{"compound": "elementary step SiH3Cl* → SiH3* + Cl* on the Si termination of TaSi2(10-12) at 7.9 nm⁻² Br precoverage", "system": "1.53 nm² of surface per periodic cell", "method": "rev-vdW-DF2", "remark": "this method missed its lab check on clean surfaces' barriers; the surface itself rearranges; an adsorbed state may be short-lived; the layer has a lower arrangement that the search missed; the layer rearranges into a higher form than its reference, and a lower one may exist; may include a further rebuilding of the surface", "activation energy from the adsorbed reactant [eV]": 1.79}
{"compound": "CHCHCCH* fragmentation step giving C2H2* + CHC* on an Ir(100) slab", "method": "RPBE//rev-vdW-DF2", "activation energy from the adsorbed reactant [eV]": 1.21}
{"compound": "elementary step CHCOH* → CCOH* + H* at the Al/Ru-terminated (110) surface of RuAl", "method": "rev-vdW-DF2", "remark": "this method missed its lab check", "activation energy from the adsorbed reactant [eV]": 0.93, "transition-state energy referenced to the vapor-phase reactant [eV]": -2.49}
{"compound": "elementary step Rh(CH2CHCH2)(CO)2* → Rh(CH2CHCH2)(CO)* + CO* over the Al/Rh termination of RhAl(110) after deposition of 15.8 Al atoms per nm²", "system": "1.01 nm² of surface per periodic cell", "method": "rev-vdW-DF2", "remark": "this method missed its lab check on clean surfaces' barriers; the surface itself rearranges", "activation energy from the adsorbed reactant [eV]": 0.54, "transition-state energy referenced to the vapor-phase reactant [eV]": -1.48}
{"compound": "decomposition of surface-bound H2O to surface-bound OH and H on Mo(321) with 1.2 coadsorbed C6H6 per nm²", "system": "1.67 nm² of surface per periodic cell", "method": "RPBE//rev-vdW-DF2", "activation energy from the adsorbed reactant [eV]": 0.64, "reverse barrier referenced to the products adsorbed separately [eV]": 2.13}
{"compound": "reaction Hf(MeCp)2* → Hf(MeCp)* + (MeCp)* on Hf/N-terminated HfN(100)", "method": "rev-vdW-DF2", "remark": "this method missed its lab check; only an estimate, as no saddle converged", "activation energy from the adsorbed reactant [eV]": 0.75}
{"compound": "elementary step H2O* → OH* + H* on the Si termination of Mo3Si(110) at 17.7 nm⁻² O precoverage", "system": "1.35 nm² of surface per periodic cell", "method": "r2SCAN+rVV10//rev-vdW-DF2", "remark": "the same calculation in rev-vdW-DF2 missed its lab check on clean surfaces' barriers; the surface itself rearranges; the layer rearranges into a lower form than its reference; the layer has a lower arrangement that the search missed; the barrier may be far too high, as the path may not begin at the reactant's lowest pose; counts from the reactant's rearranged layer; the top may be too high, as its layer is in a higher form than the reactant's; may include a further rebuilding of the surface; only an estimate, as no saddle converged", "activation energy from the adsorbed reactant [eV]": 2.92}
{"compound": "the reaction Ru(C2H5)Cp(CO)2* → Ru(C2H4)Cp(CO)2* + H* on Ru(0001) precovered with 10.1 O per nm²", "system": "1.59 nm² cell", "method": "RPBE//rev-vdW-DF2", "remark": "the reactant is unbound in this method, so this means little; the top lies below the separated reactants or products", "activation energy from the adsorbed reactant [eV]": -0.71}